First-principles data

single adsorbed Cu atom on Cu(111) surface-alloyed with Ag to 25% of the top layer; transition-state theory on PBEsol with r2SCAN+rVV10's prefactor (remark: not checked against measurements; the added element's arrangement is assumed); Γ_hop per path in the easiest direction at 25 °C 73000 s⁻¹; Γ_hop per path in the easiest direction at 100 °C 2.5e+06 s⁻¹; Γ_hop per path in the easiest direction at 250 °C 1.5e+08 s⁻¹; Γ_hop per path in the easiest direction at 400 °C 1.4e+09 s⁻¹